Simulation summary

tetragonal SrTiO3(001) surface with TiO2 termination, bare to begin with, plus 0.8 adsorbed HBr per nm², 1.21 nm² supercell by r²SCAN+rVV10 (remark: from a provisional projection) => mean ICOHP of the intact back bonds to Sr, Ti before the modification (surface O bonded to 1 H of the added atoms) -2.64 eV, mean ICOHP of the intact back bonds to Sr, Ti after the modification (surface O bonded to 1 H of the added atoms) -1.51 eV